[DFT-PBEsol] Co2ZnSn (space group Fm-3m), ε_biax = +2.4% in the (110) plane: computed band gap = 0.00 eV